Calculated properties

crystal	symmetry	functional	remark	ΔE_mix vs. P63/mmc Mg and P63/mmc Ca [meV/atom]
CaMg7	P-6m2	LDA	doubtful	-2.457